BaZnAsF (space group #129), (102) surface by DFT (r2SCAN) -> valence band maximum below the vacuum level 3.39 eV